DFT results

a-Si3N4 slab terminated by NH2 (4.3 nm⁻²) and NH (4.3 nm⁻²), reaction [C5H7O2]* + HfCp2Cl2 → Cl* + [C5H7O2]Hf(C5H5)2Cl (HfCp2Cl2 = dichlorobis(cyclopentadienyl)hafnium) at a full inhibitor layer of acetylacetone (enol) (bound by Hacac + NH2* → C5H7O2* + NH3; 3.4 per nm²), less one molecule per cell,, 10 Pa gas pressure, 1.16 nm² cell
functional: transition-state theory on rev-vdW-DF2//r²SCAN+rVV10
remark: not checked against measurements; a higher saddle may lie on the way; from a constrained structure, not a true saddle; its edge-sharing tetrahedra may be unusually reactive; one patch of a glass that a learned potential made; the slab has a lower form; with estimated vibrations
lg(k/s⁻¹) for the reaction starting from the adsorbed state, 250 °C: -24.5

the gas-phase dissociative electron attachment e⁻ + TaMe3 → TaMe2⁻ + CH3
functional: r²SCAN-D4//ωB97X-D3(BJ)
remark: not checked against measurements; a ground state's spin is unsure
thermodynamic threshold (T = 0 K): 2.70 eV

the gas-phase abstraction Rh(C2H4)2(acac) + OH → Rh(CH3C(O)CHC(CH2)O)(C2H4)2 + H2O, acac: acetylacetonate
functional: transition-state theory with Eckart tunneling on PW6B95-D3(BJ)//ωB97X-D3(BJ)
remark: not checked against measurements
log₁₀ of the second-order rate constant (cm³ molecule⁻¹ s⁻¹) in the infinite-pressure limit at 100 °C: -11.9
log₁₀ of the second-order rate constant (cm³ molecule⁻¹ s⁻¹) in the infinite-pressure limit at 200 °C: -12.0
log₁₀ of the second-order rate constant (cm³ molecule⁻¹ s⁻¹) in the infinite-pressure limit at 300 °C: -12.0
log₁₀ of the second-order rate constant (cm³ molecule⁻¹ s⁻¹) in the infinite-pressure limit at 400 °C: -12.0

wurtzite AlN with Mg on 12.5% of the cation sites and Si on 12.5% of the cation sites, stress-free, one quasi-random Al36Mg6Si6N48 cell, single domain
functional: LDA
remark: not checked against measurements
33 component of the piezoelectric stress tensor e: 1.62 C m⁻²
31 component of the piezoelectric stress tensor e: -0.65 C m⁻²
15 component of the piezoelectric stress tensor e: -0.37 C m⁻²
e31,f: -1.18 C m⁻²

amorphous GaZnO_x (Ga/Zn = 2/1), Ga atom (bonded to 4 O at 1.83 to 1.91 Å), melt-quench model no. 1, without defects
functional: r²SCAN
remark: such values missed their lab check; a learned potential made the glass
C_Q(⁷¹Ga): -9.5 MHz
EFG asymmetry parameter η: 0.61

pristine cobalt (0001) substrate, N atom (bonded to 2 C and Si, and to Co of the surface; one of 2 alike) of intact adsorbed SiMe2(NMe2)2, adsorption density 1.19 nm⁻²
functional: r²SCAN ΔSCF on r²SCAN+rVV10 geometries
remark: its lab check passed, but had no case like this; the hole is probably overscreened in this small cell
N 1s core-level binding energy relative to E_F (calibrated against one experimental peak): 399.55 eV

β-gallium oxide, Na at the Ga position, charge -1, spin 1/2, on the Ga site with 6 O at a mean 2.00 Å, about C1 symmetry, nucleus: O with 2 Ga at 1.90 to 2.05 Å and 1 Na at 2.28 Å, with the most spin
functional: HSE
atomic p spin population ρ_p (PAW sphere): 0.702 electrons

dissociative electron capture by gaseous GaClI to give GaI + Cl⁻
functional: PBE0-D3(BJ)//ωB97X-D3(BJ)
remark: not checked against measurements
thermodynamic threshold (T = 0 K): -1.24 eV

appearance of Cl⁺ from gaseous InCl(NH2)2 under electron impact (co-products: In(NH2)2 + 2 e⁻)
functional: ωB97M-V//ωB97X-D3(BJ)
remark: not checked against measurements
thermodynamic threshold (T = 0 K): 17.08 eV

amorphous multicomponent oxide with In, Ga and Zn cations in a mole ratio of 3:1:1, O atom (of a hydroxyl; neighbours Ga at 2.15 Å (which has 5 O), In at 2.16 Å (5 O); H at 0.967 Å; 0.97 Å from the defect) at interstitial H (charge +1; as a hydroxyl; nearest metals Ga at 2.6 Å, In at 2.6 Å, In at 2.6 Å, In at 3.0 Å and Zn at 3.2 Å)
functional: r²SCAN with half a core hole
remark: such values missed their lab check; a learned potential made the glass
chemical shift of the O K absorption edge onset vs. the same atom with the defect absent: 1.83 eV
ΔE_centroid (O K-edge XAS, relative to the same atom without the defect): 1.14 eV

the aqueous cleavage of the Si-N bond of Si(NHSiH3)F2-NHSiH3 (a cluster model of silicon nitride) by acid hydrolysis with H3O⁺, 3 further explicit waters, etchant at 1 mol/L, an alternative to the lowest path found, associative path
functional: LC-ωPBE-D3(BJ)/SMD//B3LYP-D4
remark: this method missed its lab check; ωB97M-V's Si-N barriers are far below those from measured etch rates
activation free energy at 25 °C (largest rise from the reactants or any earlier minimum): 62.2 kJ/mol

gas-phase fragmentation of InHFCl⁺ to H⁺ and neutral InFCl
functional: ωB97M-V//ωB97X-D3(BJ)
remark: not checked against measurements
ΔE_diss(0 K): 5.40 eV

the reaction Mo(PF3)6* → Mo(PF3)5* + PF3* on Si-terminated Mo3Si(110)
functional: harmonic transition-state theory on RPBE//rev-vdW-DF2
remark: the reactant is unbound in this method, so this means little
log10 of the forward rate constant in s⁻¹ at 200 °C: -2.7
log10 of the forward rate constant in s⁻¹ at 300 °C: 0.1
log10 of the forward rate constant in s⁻¹ at 400 °C: 2.1

NH2* → NH* + H* on Mo(110) precovered with 12.5 × 10¹⁴ NH cm⁻², simulation cell of 1.12 nm² in the surface plane
functional: r²SCAN+rVV10//rev-vdW-DF2
remark: the same calculation in rev-vdW-DF2 missed its lab check on clean surfaces' barriers; the barrier may be too high, as the path starts above the reactants' lowest state
reaction barrier measured from the adsorbed reactant: 1.09 eV
ΔΔE_TS (covered − clean, each vs. gas phase): 1.22 eV

polar orthorhombic (Pca2_1) HfO2, Al on 12.5% of cation sites, Ce on 6.25% of cation sites, compensating O vacancies on 3.12% of O sites, zero stress, single Hf26Al4Ce2O62 SQS, lowest-energy unconstrained switching path found, 32 f.u. reversed
functional: HSE06 on r²SCAN+rVV10 geometries
computed band gap E_g (at the transition state): 3.58 eV

ZrO2:Er (6.25 cat%) in the monoclinic P21/c phase with compensating V_O on 1.56% of sites, polar-phase (111) in-plane lattice, ε_∥ = +2%, this phase in its lowest-energy epitaxial orientation, single quasirandom Zr30Er2O63 supercell
functional: LDA
remark: not checked against measurements
minimum pseudocubic lattice parameter: 4.949 Å
b_pc (a_pc ≤ b_pc ≤ c_pc): 5.090 Å
longest pseudocubic lattice parameter: 5.303 Å